Computed values

With r2SCAN, we obtain for PtTe2 (P-3m1) (r2SCAN structure) (remark: without dispersion, so weakly bound layers or chains may lie too far apart) a resistivity–mean free path product for transport along a, constant-λ approximation of 24.8 ×10⁻¹⁶ Ω m², a (ρ₀λ)_c, constant mean free path of 22.2 ×10⁻¹⁶ Ω m² and a resistivity × mean free path (constant MFP, based on direction-averaged conductivity) of 23.9 ×10⁻¹⁶ Ω m².
Calculations on Zr2Ag (I4/mmm) (r2SCAN structure) with LAK yield a resistivity–mean free path product for transport along a, constant-λ approximation of 18.5 ×10⁻¹⁶ Ω m², a (ρ₀λ)_c, constant mean free path of 17.4 ×10⁻¹⁶ Ω m² and a resistivity × mean free path (constant MFP, based on direction-averaged conductivity) of 18.1 ×10⁻¹⁶ Ω m².
With PBEsol, we obtain for CrB-type AlHf (r2SCAN cell and atomic positions, with b > c > a) a resistivity–mean free path product for transport along a, constant-λ approximation of 7.09 ×10⁻¹⁶ Ω m², a ρλ along the b axis at constant λ of 21.6 ×10⁻¹⁶ Ω m², a (ρ₀λ)_c, constant mean free path of 20.2 ×10⁻¹⁶ Ω m² and a resistivity × mean free path (constant MFP, based on direction-averaged conductivity) of 12.7 ×10⁻¹⁶ Ω m².
Calculations on B2 MgAu (Pm-3m) (r2SCAN structure) with PBEsol yield a ρ₀λ product (constant mean free path approximation) of 8.76 ×10⁻¹⁶ Ω m².